Calculated properties

At the ωB97X-D3(BJ) level, gaseous GaH2Et⁺ (doublet, cation of: ethyldihydridogallium) shows a Hirshfeld atomic charge of Ga of 0.71 e, a Hirshfeld atomic charge of each terminal H bound to the Ga centre of -0.03 e, a net Hirshfeld charge on the Et ligand of 0.35 e, a Hirshfeld atomic spin population of gallium of 0.20, a Hirshfeld spin population ρ_spin of each single-atom H substituent on the central Ga of 0.04 and a Hirshfeld spin population on the ethyl ligand of 0.73.
According to ωB97X-D3(BJ), gaseous GaMe(iPr) (name: isopropyl(methyl)gallium) has a Hirshfeld atomic charge of Ga of 0.29 e, a Hirshfeld charge of the methyl ligand of -0.16 e, a net charge on the isopropyl ligand from Hirshfeld population analysis of -0.13 e, a Hirshfeld atomic spin population of gallium of 0.72, a Hirshfeld spin on the Me ligand of 0.12 and a Hirshfeld spin population on the isopropyl ligand of 0.16.
At the ωB97X-D3(BJ) level, gaseous GaH(OiPr)⁻ (singlet, anion of: hydrido(isopropoxo)gallium) shows a Hirshfeld atomic charge of Ga of -0.22 e, a Hirshfeld charge on the terminal H atom bonded to the central Ga of -0.26 e and a Hirshfeld partial charge of the isopropoxo ligand of -0.51 e.
According to ωB97X-D3(BJ), gaseous Ga(NCO)3 (name: tris(isocyanato)gallium) has a Hirshfeld atomic charge of Ga of 0.79 e and a Hirshfeld charge on each isocyanato ligand of -0.26 e.
According to ωB97X-D3(BJ), gaseous GaMe3(AsH3)⁻ (doublet, anion of: (arsine)trimethylgallium) (remark: the ion is at best metastable) has a Hirshfeld atomic charge of Ga of 0.31 e, a Hirshfeld charge q(CH3) of each methyl ligand of -0.30 e, a Hirshfeld charge on the arsine ligand of -0.41 e, a Hirshfeld atomic spin population of gallium of 0.17, a Hirshfeld spin density on each methyl ligand of 0.02 and a Hirshfeld spin population on the arsine ligand of 0.75.
According to ωB97X-D3(BJ), gaseous GaH2(OMe)⁺ (doublet, cation of: dihydrido(methoxo)gallium) has a Hirshfeld atomic charge of Ga of 0.71 e, a Hirshfeld atomic charge of each terminal H bound to the Ga centre of -0.04 e, a sum of Hirshfeld atomic charges over the OCH3 ligand of 0.36 e, a Hirshfeld atomic spin population of gallium of 0.01, a Hirshfeld spin population ρ_spin of each single-atom H substituent on the central Ga of 0.01 and a sum of Hirshfeld atomic spin populations over the methoxo ligand of 0.96.
According to ωB97X-D3(BJ), gaseous GaH(NMe2)2 (name: bis(dimethylamido)hydridogallium) has a Hirshfeld atomic charge of Ga of 0.47 e, a Hirshfeld charge on the terminal H atom bonded to the central Ga of -0.12 e and a Hirshfeld fragment charge of each dimethylamide ligand of -0.18 e.
At the ωB97X-D3(BJ) level, gaseous GaMe(NHMe)⁺ (singlet, cation of: methyl(methylamido)gallium) shows a Hirshfeld atomic charge of Ga of 0.86 e, a Hirshfeld charge of the methyl ligand of 0.09 e and a Hirshfeld charge on the methylamido ligand of 0.05 e.
According to ωB97X-D3(BJ), gaseous GaMeCl2⁻ (doublet, anion of: dichloro(methyl)gallium) has a Hirshfeld atomic charge of Ga of 0.11 e, a Hirshfeld charge of the methyl ligand of -0.28 e, a Hirshfeld charge q(Cl) per atom of -0.41 e, a Hirshfeld atomic spin population of gallium of 0.70, a Hirshfeld spin on the Me ligand of 0.14 and a Hirshfeld spin density on each chlorine atom of 0.08.
At the ωB97X-D3(BJ) level, gaseous Ga(SiCl3)Cl2⁺ (doublet, cation of: dichloro(trichlorosilyl)gallium) shows a Hirshfeld atomic charge of Ga of 0.55 e, a Hirshfeld charge on the trichlorosilyl ligand of 0.53 e, a Hirshfeld atomic charge of each terminal Cl bound to the Ga centre of -0.04 e, a Hirshfeld atomic spin population of gallium of 0.23, a Hirshfeld spin population on the trichlorosilyl ligand of 0.56 and a Hirshfeld spin population ρ_spin of each single-atom Cl substituent on the central Ga of 0.1.
At the ωB97X-D3(BJ) level, gaseous GaH(OtBu) (name: (tert-butoxo)hydridogallium) shows a Hirshfeld atomic charge of Ga of 0.34 e, a Hirshfeld charge on the terminal H atom bonded to the central Ga of -0.11 e, an OtBu Hirshfeld charge of -0.23 e, a Hirshfeld atomic spin population of gallium of 0.70, an integrated spin density on the monoatomic H ligand of the central Ga (Hirshfeld partitioning) of 0.16 and a Hirshfeld spin on the OC(CH3)3 fragment of 0.14.
At the ωB97X-D3(BJ) level, gaseous Ga(OAc)3⁺ (doublet, rearranged, cation of: tris(acetato)gallium) shows a Hirshfeld atomic charge of Ga of 0.68 e and a Hirshfeld atomic spin population of gallium of 0.00.